{"compound": "Na2PbMgO4", "space_group": "P2/m", "method": "r²SCAN", "energy gain upon hole self-trapping [eV]": 0.71, "hole polaron level above the VBM [eV]": 1.84}